First-principles data

Calculations on a freestanding 1.05 nm (110) film of cubic RhAl in Pm-3m (5 atomic planes, ordered array of 8 H adatoms per nm² on the upper surface) with PBEsol on rescaled r2SCAN geometries (remark: this method missed its lab check on elements' work functions) yield a WF (avg. of top and bottom faces) of 4.91 eV.
Calculations on the clean Ru(0001) surface after uptake of 7.9 S atoms/nm² (periodic surface cell, 0.76 nm² in area) with rev-vdW-DF2//r2SCAN+rVV10 (remark: r2SCAN+rVV10 missed its lab check on level shifts) yield a work function Φ of 5.19 eV and a work-function difference, modified minus unmodified surface of -0.04 eV.
Calculations on the clean Al(100) surface after uptake of 3.1 Cl atoms/nm² (periodic surface cell, 1.27 nm² in area) with RPBE//r2SCAN+rVV10 (remark: a rebuilt layer, which a real surface needn't reach; r2SCAN+rVV10 missed its lab check on level shifts) yield a work function Φ of 5.03 eV and a work-function difference, modified minus unmodified surface of 0.79 eV.
Calculations on one Au atom on a free-standing octahedral (1T) TiS2 monolayer missing one S atom from its upper face (at its adsorption site for approach from above, sheet supercell of 47 atoms) with r2SCAN+rVV10 yield a work function on the side with the atom of 5.55 eV.
With r2SCAN+rVV10, we obtain for one Ir adatom on free-standing graphene with an isolated C vacancy at a biaxial tensile strain of 2% (as adsorbed, periodic sheet model with 71 atoms) a work function on the side with the atom of 4.18 eV.
With rev-vdW-DF2, we obtain for a layer of adsorbed CN on Si-terminated HfSi(210) (lattice parameters b < c < a) (slab area 1.07 × 10⁻¹⁴ cm² per cell) (remark: at best metastable in rev-vdW-DF2) an eΦ at an adsorbate coverage of 7.5 per nm² of 6.68 eV and a Bader net charge per adsorbed species (mean) at 7.5/nm² of -0.94 e.
Calculations on an adlayer of atomic Si on Si-terminated hexagonal MoSi2(10-11) (slab area 1.07 × 10⁻¹⁴ cm² per cell) with rev-vdW-DF2 yield an eΦ at an adsorbate coverage of 15.0 per nm² of 4.59 eV and a Bader net charge per adsorbed species (mean) at 15.0/nm² of 0.03 e.
With rev-vdW-DF2, we obtain for acac-covered Cu(111) (1.41 nm² cell, acac: acetylacetonate) an eΦ at an adsorbate coverage of 2.8 per nm² of 3.45 eV, a Bader net charge per adsorbed species (mean) at 2.8/nm² of -0.72 e, an eΦ at an adsorbate coverage of 3.5 per nm² of 3.08 eV, a Bader net charge per adsorbed species (mean) at 3.5/nm² of -0.73 e, an eΦ at an adsorbate coverage of 4.3 per nm² of 3.72 eV and a Bader net charge per adsorbed species (mean) at 4.3/nm² of -0.69 e.
With r2SCAN+rVV10, we obtain for one Ru atom on free-standing pristine graphene, at 2% biaxial tension (as adsorbed, periodic sheet model with 72 atoms) a work function on the side with the atom of 3.99 eV.
Calculations on a suspended 0.8 nm diameter [110]-oriented nanowire of tetragonal NbAs in I4_1md (wire stoichiometry Nb7As7, 14 atoms in the 1D unit cell) with r2SCAN (remark: this method missed its lab check on elements' work functions; partly reconstructed from the ideal cut) yield a work function of 4.36 eV.
Calculations on adsorbed CO on the Al/Co-terminated (110) surface of CoAl (slab area 0.91 × 10⁻¹⁴ cm² per cell) with rev-vdW-DF2 (remark: at best metastable in rev-vdW-DF2; a forced packing, past saturation) yield an eΦ at an adsorbate coverage of 15.4 per nm² of 5.72 eV and a Bader net charge per adsorbed species (mean) at 15.4/nm² of -0.34 e.
Calculations on an adlayer of Cp on Mo(111) (1.55 nm² cell) with rev-vdW-DF2 (remark: lies above a mixture of thinner and denser layers in rev-vdW-DF2) yield an eΦ at an adsorbate coverage of 3.2 per nm² of 3.52 eV and a Bader net charge per adsorbed species (mean) at 3.2/nm² of -0.86 e.
Calculations on the NO adlayer on the Ni/Si-terminated NiSi(010) surface (b < a < c) (slab area 1.16 × 10⁻¹⁴ cm² per cell) with rev-vdW-DF2 (remark: the surface itself rearranges; at best metastable in rev-vdW-DF2; a forced packing, past saturation) yield an eΦ at an adsorbate coverage of 14.7 per nm² of 6.31 eV and a Bader net charge per adsorbed species (mean) at 14.7/nm² of -0.76 e.
Calculations on initially bare NiAl(110), after adsorbing 8.7 H per nm² (0.92 nm² cell) with rev-vdW-DF2//r2SCAN+rVV10 (remark: r2SCAN+rVV10 missed its lab check on level shifts) yield a work function Φ of 4.44 eV and a work-function difference, modified minus unmodified surface of -0.45 eV.
With rev-vdW-DF2, we obtain for an EtCp overlayer on the (111) face of rhodium (slab area 1.01 × 10⁻¹⁴ cm² per cell) an eΦ at an adsorbate coverage of 1.0 per nm² of 4.31 eV, a Bader net charge per adsorbed species (mean) at 1.0/nm² of -0.13 e, an eΦ at an adsorbate coverage of 2.0 per nm² of 3.90 eV, a Bader net charge per adsorbed species (mean) at 2.0/nm² of -0.22 e, an eΦ at an adsorbate coverage of 3.0 per nm² of 3.57 eV and a Bader net charge per adsorbed species (mean) at 3.0/nm² of -0.29 e.
Calculations on TiN(111), with a full layer of O in the places of the next N, after adsorbing 6.5 Cl per nm² (periodic surface cell, 0.93 nm² in area) with r2SCAN+rVV10 (remark: a rebuilt layer, which a real surface needn't reach) yield a work function Φ of 6.32 eV and a work-function difference, modified minus unmodified surface of 0.68 eV.
With rev-vdW-DF2, we obtain for Cl/C54-TiSi2(131) (atomic adlayer, Si/Ti-terminated surface, a < b < c) (slab area 1.11 × 10⁻¹⁴ cm² per cell) (remark: the surface itself rearranges; at best metastable in rev-vdW-DF2; a forced packing, past saturation) an eΦ at an adsorbate coverage of 11.8 per nm² of 5.78 eV and a Bader net charge per adsorbed species (mean) at 11.8/nm² of -0.61 e.
With r2SCAN, we obtain for a suspended 1.24 nm diameter [100]-oriented nanowire of tetragonal TaAs in I4_1md (wire stoichiometry Ta12As12, 24 atoms in the 1D unit cell) (remark: this method missed its lab check on elements' work functions; partly reconstructed from the ideal cut; magnetic here, unlike the bulk, perhaps spuriously) a work function of 4.31 eV.
Calculations on a freestanding 0.71 nm (10-10) film of hexagonal Os in P6_3/mmc (6 atomic layers thick, outermost Os layer on each side 0.79 Å from the subsurface layer before relaxation) with RPBE on rescaled r2SCAN geometries (remark: this method missed its lab check on elements' work functions) yield a work function of 5.04 eV.
With rev-vdW-DF2, we obtain for a layer of CH3 adsorbed on the scandium/silicon-terminated (010) facet of ScSi (indexed with c < a < b) (slab area 1.16 × 10⁻¹⁴ cm² per cell) an eΦ at an adsorbate coverage of 6.9 per nm² of 4.33 eV, a Bader net charge per adsorbed species (mean) at 6.9/nm² of -0.61 e, an eΦ at an adsorbate coverage of 8.6 per nm² of 4.58 eV, a Bader net charge per adsorbed species (mean) at 8.6/nm² of -0.59 e, an eΦ at an adsorbate coverage of 13.8 per nm² of 4.52 eV and a Bader net charge per adsorbed species (mean) at 13.8/nm² of -0.64 e.
With rev-vdW-DF2, we obtain for CH2CHCH2* on Ni-terminated δ-Ni2Si(100) (b < a < c) (slab area 1.05 × 10⁻¹⁴ cm² per cell) an eΦ at an adsorbate coverage of 3.8 per nm² of 4.19 eV, a Bader net charge per adsorbed species (mean) at 3.8/nm² of -0.27 e, an eΦ at an adsorbate coverage of 4.8 per nm² of 4.02 eV, a Bader net charge per adsorbed species (mean) at 4.8/nm² of -0.33 e, an eΦ at an adsorbate coverage of 5.7 per nm² of 3.77 eV and a Bader net charge per adsorbed species (mean) at 5.7/nm² of -0.39 e.
Calculations on a suspended 0.93 nm diameter [110]-oriented nanowire of tetragonal NbP in I4_1md (wire stoichiometry Nb10P10, 20 atoms in the 1D unit cell) with PBEsol on rescaled r2SCAN geometries (remark: this method missed its lab check on elements' work functions; partly reconstructed from the ideal cut) yield a work function of 4.15 eV.
With RPBE on rescaled r2SCAN geometries, we obtain for a freestanding 2.41 nm (0001) film of hexagonal WC in P-6m2 (17 atomic planes, top and bottom surfaces terminated by tungsten) (remark: this method missed its lab check on elements' work functions) a work function of 4.86 eV.
Calculations on a freestanding 1.15 nm (111) film of cubic Nb in Im-3m (12 ML thick) with PBEsol on rescaled r2SCAN geometries (remark: this method missed its lab check on elements' work functions) yield a work function of 3.93 eV.
With PBEsol on rescaled r2SCAN geometries, we obtain for a free-standing 0.8 nm diameter [110] nanowire of RuAl in Pm-3m (16 atoms per repeat, as Al8Ru8) (remark: this method missed its lab check on elements' work functions) a work function of 4.30 eV.
With PBEsol on rescaled r2SCAN geometries, we obtain for a suspended 0.63 nm diameter [001]-oriented nanowire of tetragonal TiAl in P4/mmm (indices of the four-atom cell, 8 atoms per repeat, as Al4Ti4) (remark: this method missed its lab check on elements' work functions) a work function of 3.70 eV.
Calculations on Sb adatom on free-standing N-doped monovacancy graphene, with the 3 atoms around the C vacancy replaced by N (as adsorbed, periodic sheet model with 71 atoms) with r2SCAN+rVV10 yield a work function on the side with the atom of 3.87 eV.
With r2SCAN+rVV10, we obtain for pseudomorphic Ni on bare TiC(100) (2 monolayers) a work function Φ of 4.68 eV, a shortest interfacial bond length to substrate C of 1.89 angstrom, a q_Bader per atom (first layer) of -0.04 e, an absolute value of the Hirshfeld-projected spin moment per atom, top layer of 1.12 Bohr magnetons and a top-layer d-band center, εd − EF of -1.91 eV.
Calculations on Si-terminated TaSi2(10-12) with an adlayer of NO (slab area 1.53 × 10⁻¹⁴ cm² per cell) with rev-vdW-DF2 (remark: the surface itself rearranges; at best metastable in rev-vdW-DF2; the program warned about an electronic state) yield an eΦ at an adsorbate coverage of 9.8 per nm² of 6.15 eV and a Bader net charge per adsorbed species (mean) at 9.8/nm² of -1.66 e.
With rev-vdW-DF2, we obtain for SiF-covered Ir(211) (slab area 1.09 × 10⁻¹⁴ cm² per cell) (remark: at best metastable in rev-vdW-DF2) an eΦ at an adsorbate coverage of 11.9 per nm² of 6.19 eV and a Bader net charge per adsorbed species (mean) at 11.9/nm² of 0.93 e.
Calculations on the clean Ag(100) surface after uptake of 0.8 Br atoms/nm² (periodic surface cell, 1.33 nm² in area) with rev-vdW-DF2//r2SCAN+rVV10 (remark: r2SCAN+rVV10 missed its lab check on level shifts) yield a work function Φ of 4.74 eV and a work-function difference, modified minus unmodified surface of 0.21 eV.
Calculations on a layer of H* adatoms on Si-terminated TiSi(210) (axis convention b < c < a) (slab area 0.97 × 10⁻¹⁴ cm² per cell) with rev-vdW-DF2 yield an eΦ at an adsorbate coverage of 1.0 per nm² of 4.51 eV, a Bader net charge per adsorbed species (mean) at 1.0/nm² of -0.61 e, an eΦ at an adsorbate coverage of 4.1 per nm² of 4.35 eV, a Bader net charge per adsorbed species (mean) at 4.1/nm² of -0.59 e, an eΦ at an adsorbate coverage of 6.2 per nm² of 4.50 eV and a Bader net charge per adsorbed species (mean) at 6.2/nm² of -0.58 e.